Computed values

W₆Mo₂Nb₂Ta (Cm); r²SCAN+rVV10; density of electronic states g(E) within roughly 0.4 eV on either side of the Fermi level 0.424 states/eV per atom
Al₂IrRu₃Ta₂ (P4mm), neutral tantalum-on-aluminum antisite (Ta_Al) (next to 8 Ru), 32-atom simulation cell; SOGGA11; density of electronic states g(E) within roughly 0.4 eV on either side of the Fermi level 0.627 states/eV per atom
D022 vanadium trialuminide, Bi-for-Al substitution (site 1 of 2), sublattice concentration 1/27; HISS (remark: doubtful: the average over energy may be far from the value at the Fermi level itself, and can even change the other way); density of electronic states g(E) within roughly 0.4 eV on either side of the Fermi level 0.165 states/eV per atom
SrHf2N3 (C2/m); DFT (PBEsol); density of electronic states g(E) within roughly 0.4 eV on either side of the Fermi level 0.251 states/eV per atom
4Hc-TaSe₂, hafnium-on-tantalum substitution (Hf_Ta) (site 1 of 2), 1 of 16 replaced; optPBE-vdW (remark: doubtful: the cells may differ in a second way, such as a distortion that only some of them made, so their differences needn't come from the stated change); density of electronic states g(E) within roughly 0.4 eV on either side of the Fermi level 0.618 states/eV per atom
CuPd₆As (C2/m), zinc-on-copper substitution (Zn_Cu), 1 of 4 replaced; BEEF-vdW; density of electronic states g(E) within roughly 0.4 eV on either side of the Fermi level 0.691 states/eV per atom
BiY₄As₂Se (P2/m); HSE06 hybrid DFT; density of electronic states g(E) within roughly 0.4 eV on either side of the Fermi level 0.238 states/eV per atom
NiRhLaP₂ (Cmme); DFT (PBEsol); density of electronic states g(E) within roughly 0.4 eV on either side of the Fermi level 0.473 states/eV per atom